Simulation summary

Crystal; Symmetry; Case; Functional; Remark; Result
decomposition of Ni(CH2CHCH2)2* to Ni(CH2CHCH2)(CH2CHCH)* + H* over Al/Ni-terminated NiAl(110) in the presence of coadsorbed C2H5 (5.3 nm⁻²); -; 0.94 nm² cell; RPBE//rev-vdW-DF2; "the layer has a lower arrangement that the search missed; the layer rearranges into a higher form than its reference, and a lower one may exist"; energy of the transition state relative to the gas-phase reactant 3.89 eV
reactant complex of V(N(CH3)2)4 + CH3 → V(CH3NCH2)(N(CH3)2)3 + CH4 (gas-phase abstraction); -; triplet; PW6B95-D3(BJ)//ωB97X-D3(BJ); not checked against measurements; enthalpy at 298 K relative to the separated reactants -4.8 kJ/mol
tetragonal (P42/nmc) HfO2 with S on 6.25% of the anion sites; -; stress-free, Hf32O60S4 cell; HSE06 on r2SCAN+rVV10 geometries; "not checked against measurements; the tetragonal cell is distorted, and is tetragonal only on average"; "highest filled level relative to the polar Pca21 phase's (aligned at the anions) -0.55 eV; lowest empty level relative to the polar Pca21 phase's (aligned at the anions) -0.12 eV"
GaSb; -; point defect Mn_{Ga}, charge -1, 5 unpaired electrons, no free-carrier scattering, 1e20 defects/cm³; PBEsol (partly with r2SCAN force constants) + T-matrix and Boltzmann transport; "the same calculation in r2SCAN missed its lab check on dopants that give free carriers; the defect's scattering is probably a little low; leaves out scattering by the defect's spin or reorientation; the host's gap nearly or wholly closes in this functional"; "mean phonon-defect scattering rate (0.5 THz) 0.14 ns⁻¹; mean phonon-defect scattering rate (1 THz) 5.6 ns⁻¹; mean phonon-defect scattering rate (1.5 THz) 45 ns⁻¹; mean phonon-defect scattering rate (2 THz) 33 ns⁻¹; mean phonon-defect scattering rate (3 THz) 4.2 ns⁻¹"
cubic ScAl; No. 221; point defect He_{i}, most stable site, He next to 2 Sc, He taken from He gas; r2SCAN+rVV10 on rescaled r2SCAN geometries; not checked against measurements; "solution energy (without zero-point energy) 2.91 eV; solution energy (with zero-point energy from r2SCAN) 3.01 eV"
bixbyite In2O3; -; Mg_{In}-Al_{In} associate, charge 0, spin 1/2, on the In site with 6 O at a mean 2.18 Å and the In site with 6 O at a mean 2.19 Å, about C1 symmetry, nucleus: Mg with 5 O at 2.01 to 2.28 Å, part of the defect, 2.6 Å from the atom with the most spin; HSE06 hybrid DFT; "a lower, rearranged state exists; the isotropic part lacks core polarization"; "principal ²⁵Mg hyperfine value (smallest in size) 3.37 MHz; principal ²⁵Mg hyperfine value (middle in size) 3.88 MHz; principal ²⁵Mg hyperfine value (largest in size) 3.88 MHz"
Ru-doped Σ11(113)[1-10] symmetric tilt grain boundary in bcc Mo; -; substituting for Mo, 3.04 solute atoms per nm²; r2SCAN + Landauer transport; "this method missed its lab check on pure metals' clean boundaries; may not be converged"; "specific resistance added to the clean boundary's 0.113 fΩ m²; specific resistance 0.971 fΩ m²; mean electron reflection probability 54.2 %; Landauer conductance per area 0.5588 ×10¹⁵ S/m²"
reaction Ru(EtCp)(dmpd)* → Ru(EtCp)* + dmpd* on Ru(10-15) precovered with 1.2 dmpd per nm²; -; 1.69 nm² cell, dmpd: 2,4-dimethylpentadienyl; optB88-vdW//rev-vdW-DF2; "the same calculation in rev-vdW-DF2 missed its lab check on clean surfaces' barriers; the clean surface was searched harder than the layer"; energy of the transition state less that on the clean surface, both relative to the gas 2.05 eV
gaseous IrOCl4; -; name: tetrachlorooxoiridium; binary-encounter-Bethe (BEB) theory on G0W0 levels//ωB97X-D3(BJ); not checked against measurements; "total electron-impact ionization cross section at 12 eV 0.369 Å²; total electron-impact ionization cross section at 15 eV 2.67 Å²; total electron-impact ionization cross section at 20 eV 7.32 Å²; total electron-impact ionization cross section at 30 eV 13.7 Å²; total electron-impact ionization cross section at 50 eV 19.0 Å²; total electron-impact ionization cross section at 70 eV 20.1 Å²"
Cl interstitial in amorphous Ga-Zn-O (Ga:Zn = 1:2); -; at a site where it rests at charge -1 as a chloride ion, with Cl bonded to Zn at 2.31 Å, Zn at 2.33 Å, Fermi level at the conduction band minimum, against ½Cl2; HSE06 hybrid DFT; "a learned potential made the glass; not checked against measurements; one site in one model; includes a lasting rearrangement of the glass"; formation energy (charge -1) -2.09 eV
the gas-phase dissociative ionization e⁻ + BCl2(NC4H8) → BCl2 + NC4H8⁺ (rearranged) + 2 e⁻; -; ligand: pyrrolidino; r2SCAN-D4//ωB97X-D3(BJ); not checked against measurements; thermochemical threshold energy at 0 K 10.38 eV
aqueous etching of the Hf–O linkage of the cluster Hf(OH)3-OZr(OH)3, a model of doped or mixed HfO2, by H3PO4; -; 3 further explicit waters, etchant at 1 mol/L, a path on which the metal first binds the new group; ωB97M-V/SMD//B3LYP-D4; "this method missed its lab check; the metal has fewer neighbors than in many solids, so may react far more easily than its film; the metal may hold too few waters; ωB97M-V's barriers on metals are below measured ones; forms with a further bridge, which can be much lower, were left out"; "Gibbs energy barrier at 25 °C (largest rise from the reactants or any minimum reached first, even off the path) 59.0 kJ/mol; log10 of the Eyring rate per bond in s⁻¹ (25 °C, 1 mol/L of etchant) 2.5"
pristine Co(0001); -; band of the Mo-O stretch of O bonded to two Co and Mo (one mode per cell) at the reacting site after the step MoO2Cl2 → MoOCl2* + O*, 0.8 nm² cell; r2SCAN+rVV10; the product may have lower forms; "mean length of the stretching bonds 1.801 Å; Cartesian force constant between the bond's two atoms (along the bond) 24.8 eV/Å²"
fluorinated anatase TiO2 (101) slab with 10.3 F atoms per square nanometre; -; reaction Ti* + 4 F* + 3 HNMe2(g) → Ti vacancy + TiF(NMe2)3(g) + 3 HF(g) at a top Ti atom (originally bonded to 4 O and 2 F), 1.16 nm² cell; ωB97M-V//r2SCAN+rVV10; r2SCAN+rVV10 missed its lab check on which materials etch; overall reaction energy per atom removed 6.43 eV
amorphous Ga-Zn oxide (Ga:Zn = 5:1); -; "O atom (bonded to 3 Ga; 3.65 Å from the defect) at interstitial H (charge -1; as a hydroxyl; nearest metals Ga at 2.2 Å, Zn at 2.5 Å, Ga at 2.5 Å, Ga at 2.7 Å and Ga at 3.1 Å)"; r2SCAN meta-GGA; "such values missed their lab check; a learned potential made the glass; metals trap two of the electrons; includes a lasting rearrangement of the glass"; "quadrupole coupling C_Q of ¹⁷O 3.70 MHz; field-gradient asymmetry η 0.54"
amorphous oxide of In and Zn in the atomic ratio 1:1; -; "Zn atom (bonded to 4 O; 2.84 Å from the defect) at interstitial H (charge -1; as H on metal; nearest metals Zn at 1.6 Å, In at 2.0 Å, In at 2.7 Å, Zn at 2.7 Å and Zn at 2.8 Å)"; HSE06 on r2SCAN geometries; "such values missed their lab check; a learned potential made the glass; usually not the lowest form at this charge; includes a lasting rearrangement of the glass"; quadrupole coupling C_Q of ⁶⁷Zn 22.9 MHz